gallium nitride, Be_Ga-F_N associate, net spin 1 μB at charge 0 and 0 μB at charge -1 by DFT (r2SCAN) (remark: one charge is never the lowest (negative U); this method missed its lab check) → charge-state transition level (1-/0) referenced to the VBM 2.12 eV, charge-state transition level (1-/0) under the CBM 0.24 eV
aluminum nitride, Mg_Al-H_i associate, net spin 1 μB at charge +1 and 0 μB at charge 0 by HISS (remark: this method missed its lab check) → charge-state transition level (0/1+) referenced to the VBM 0.50 eV, charge-state transition level (0/1+) under the CBM 6.12 eV
4H-silicon carbide, O_C-V_C associate, on the hexagonal site of C and the quasi-cubic site of C, net spin 0 μB at charge 0 and 1 μB at charge -1, in a metastable form at charge 0 by DD-r2SCAN → charge-state transition level (1-/0) referenced to the VBM 3.09 eV, charge-state transition level (1-/0) under the CBM 0.41 eV
ordered GeSe0.75S0.25 (P-1), Au_i, an ordered alloy by HSE06 + a hydrogenic model with r2SCAN's band mass (remark: a lower state may be missing; spin-orbit coupling matters here, and is left out; less sure for a partly filled d or f shell; this method missed its lab check) → charge-state transition level (0/1+) referenced to the VBM 1.45 eV, charge-state transition level (0/1+) under the CBM 0.01 eV
LiNbO3-type lithium tantalate, Pb_Li by hybrid DFT (HSE06) (remark: spin-orbit coupling matters here, and is left out; the host's gap is unsure) → charge-state transition level (1+/3+) referenced to the VBM 2.55 eV, charge-state transition level (1+/3+) under the CBM 2.88 eV
Pb2ZrTiO6 (R3m), Cr on Pb's site, on the 3a site with 9 O neighbours at a mean 2.77 Å by hybrid DFT (HSE06) (remark: a lower state may be missing; less sure for a partly filled d or f shell; a charge may not be stable; the carriers may be the host's own; the host's gap is unsure; this method missed its lab check) → charge-state transition level (2-/1-) referenced to the VBM 3.80 eV, charge-state transition level (2-/1-) under the CBM 0.12 eV
tetragonal lead titanate, Rh_Ti by hybrid DFT (HSE06) (remark: less sure for a partly filled d or f shell; a lower state may be missing; the host's gap is unsure) → charge-state transition level (2-/1-) referenced to the VBM 2.26 eV, charge-state transition level (2-/1-) under the CBM 0.86 eV
monoclinic hafnium oxide (P21/c), Nb_Hf-Sn_Hf associate, in its lowest form at each charge by DFT (r2SCAN) (remark: its two charges lie on unlike sites or axes; not checked against measurements) → charge-state transition level (0/1+) referenced to the VBM 3.13 eV, pressure dependence of the (+1/0) level above EV, d(ET − EV)/dP 15 meV/GPa, pressure coefficient of the (+1/0) transition level relative to the conduction band, as depth below the CBM -10 meV/GPa
wurtzite cadmium sulfide, I_S by DD-RSH-CAM + a hydrogenic model with r2SCAN's band mass (remark: this method missed its lab check) → charge-state transition level (0/1+) referenced to the VBM 2.78 eV, charge-state transition level (0/1+) under the CBM 0.03 eV; vs expt.: CdS (P63mc): defect level below the conduction band 32.1 meV (for I, donor, S site), defect level below the conduction band 0.03 eV (for I, donor, S site)
tetragonal strontium titanate (I4/mcm), Ag_Ti, net spin 0 μB at charge +1 and 1 μB at charge 0 by DFT (r2SCAN) (remark: the same atoms are lower as another defect; one charge is never the lowest (negative U); depends on the cell's size; may include a distortion of the host itself; this method missed its lab check) → charge-state transition level (0/1+) referenced to the VBM 0.57 eV, charge-state transition level (0/1+) under the CBM 1.74 eV
α-tellurium dioxide (P41212), Pd_i by r2SCAN with HSE06 band edges (remark: a lower state may be missing; less sure for a partly filled d or f shell; the host's gap may be too narrow) → charge-state transition level (1+/2+) referenced to the VBM 1.92 eV, charge-state transition level (1+/2+) under the CBM 2.25 eV, charge-state transition level (0/1+) referenced to the VBM 2.17 eV, charge-state transition level (0/1+) under the CBM 2.00 eV
silicon, As_Si-Si_i associate, net spin 0 μB at charge +3 and 1 μB at charge +2 by DD-r2SCAN (remark: one charge is never the lowest (negative U); the pair isn't bound at some charges) → charge-state transition level (2+/3+) referenced to the VBM 0.16 eV, charge-state transition level (2+/3+) under the CBM 0.98 eV